Computed values

Within GW (G₀W₀@r2SCAN), Bi2GeN2O2 (P-3m1) is found to have a theoretical band gap of 1.82 eV.

Sr5Ag (P4/mmm) (+2% isotropic strain within the (100) plane) was studied in HISS, where its theoretical band gap equals 0.00 eV.

Within DD-r2SCANH, chalcopyrite copper aluminum diselenide is found to have a theoretical band gap of 2.36 eV. In the lab, it shows a band gap of 2.65 eV (chalcopyrite, 110 K, direct).

Within HSE12s+SOC, LaAu (P63/mmc) is found to have a theoretical band gap of 0.00 eV.

Within r2SCAN, zinc-blende CdS (F-43m) (+2% uniaxial strain along [110]) is found to have a theoretical band gap of 1.48 eV. When unstrained CdS (zincblende, F-43m) is measured, the band gap is 2.4 eV (300 K, direct).

Within GW (G₀W₀@HSE06), HgSnF6 (R-3) is found to have a theoretical band gap of 6.38 eV.

CZTS (I-4) was studied in PBEsol (remark: doubtful: the gap is so narrow that the bands may be crossed or inverted), where its theoretical band gap equals 0.14 eV.

BaSrCaLaTe4 (P2/m) was studied in MS0, where its theoretical band gap equals 0.00 eV.